## α-cristobalite SiO2(101) with 4.9 single silanols per nm², C atom (in C10H25HfN2O; bonded to 3 H and N; C-N 1.44 Å) of the adsorbed product of the step O-Hf(NEtMe)3* + tBuOH → O-Hf(NEtMe)2(OtBu)* + HNEtMe (earlier: Hf(NEtMe)4 binds at O-H and loses NEtMe as HNEtMe), coverage 0.61 per nm²
PBEsol ΔSCF on r²SCAN+rVV10 geometries results
remark: its lab check passed, but had no case like this; the product may have lower forms
binding energy E$_{b}$ of the carbon 1s level with respect to the vacuum level of the surface without adsorbates (calibrated to one measured line): 290.58 eV